DFT results

the gas-phase dissociative ionization e⁻ + TiCl2(NMe2)2 → TiCl(NMe2)2 + Cl⁺ + 2 e⁻ | B2GP-PLYP-D3(BJ)//ωB97X-D3(BJ) (remark: not checked against measurements) | thermochemical threshold energy at 0 K 17.65 eV
gas-phase dissociative electron attachment e⁻ + TiCl(NMe2) → Ti(NMe2)⁻ + Cl | r²SCAN-D4//ωB97X-D3(BJ) (remark: not checked against measurements) | thermochemical threshold energy at 0 K 4.70 eV